Computed values

With DFT (r2SCAN), we obtain for the Zr-doped (11-24)[1-100] symmetric tilt GB in hcp Ru (solute at the Ru site with the most free volume, 1 atom per 0.65 nm²) (remark: this method missed its lab check) an E_seg vs. substitutional solute in bulk Ru (E_seg < 0: segregation favored) of -1.13 eV.